Q: What does ωB97X-D3(BJ) give for gaseous Ge(OAc)2⁻ (doublet, rearranged, anion of: bis(acetato)germanium)?
A: The charge on the Ge atom from Hirshfeld population analysis (HPA) is -0.01 e and the Hirshfeld spin on Ge is 0.82.

Q: What does ωB97X-D3(BJ) give for gaseous Ge(vinyl)4⁺ (doublet, rearranged, cation of: tetravinylgermane)?
A: The charge on the Ge atom from Hirshfeld population analysis (HPA) is 0.54 e and the Hirshfeld spin on Ge is 0.09.

Q: What does ωB97X-D3(BJ) give for gaseous GeCl2(OMe2) (name: dichloro(dimethyl ether)germanium)?
A: The charge on the Ge atom from Hirshfeld population analysis (HPA) is 0.28 e, the least positive chlorine partial atomic charge (Hirshfeld) is -0.24 e, the maximum Hirshfeld atomic charge q_max(Cl) is -0.22 e and the Hirshfeld charge on the dimethyl ether ligand is 0.19 e.

Task: estimate the ωB97X-D3(BJ) result for gaseous GeF3Cl⁻ (doublet, anion of: chlorotrifluorogermane).
Answer: charge on the Ge atom from Hirshfeld population analysis (HPA) 0.33 e, least positive fluorine partial atomic charge (Hirshfeld) -0.34 e, maximum Hirshfeld atomic charge q_max(F) -0.30 e, charge on the Cl atom from Hirshfeld population analysis (HPA) -0.39 e, Hirshfeld spin on Ge 0.53 and minimum stockholder (Hirshfeld) spin population at an individual F atom 0.04

Task: estimate the ωB97X-D3(BJ) result for gaseous GeN⁻ (singlet, anion of: germanium mononitride).
Answer: charge on the Ge atom from Hirshfeld population analysis (HPA) -0.33 e and charge on the N atom from Hirshfeld population analysis (HPA) -0.67 e

Task: estimate the ωB97X-D3(BJ) result for gaseous GeH2(vinyl) (name: dihydrido(vinyl)germanium).
Answer: charge on the Ge atom from Hirshfeld population analysis (HPA) 0.21 e, Hirshfeld atomic charge of each terminal H bound to the Ge centre -0.06 e, Hirshfeld charge on the vinyl group -0.10 e, Hirshfeld spin on Ge 0.76, spin population (Hirshfeld) of each terminal hydrogen attached to the central germanium 0.05 and Hirshfeld spin population of the vinyl group 0.14

Task: estimate the ωB97X-D3(BJ) result for gaseous Ge(SiH3)2⁺ (doublet, cation of: bis(silyl)germanium).
Answer: charge on the Ge atom from Hirshfeld population analysis (HPA) 0.46 e, Hirshfeld charge on each silyl ligand 0.27 e, Hirshfeld spin on Ge 0.72 and Hirshfeld spin population on each silyl ligand 0.14

Q: What does ωB97X-D3(BJ) give for gaseous GeHMe2Cl⁺ (doublet, cation of: chlorodimethylgermane)?
A: The charge on the Ge atom from Hirshfeld population analysis (HPA) is 0.55 e, the Hirshfeld charge of the lone H atom attached to the central Ge atom is 0.02 e, the min. Hirshfeld charge per Me ligand is 0.11 e, the most positive methyl ligand charge (Hirshfeld) is 0.32 e, the charge on the Cl atom from Hirshfeld population analysis (HPA) is 0.00 e and the Hirshfeld spin on Ge is 0.18.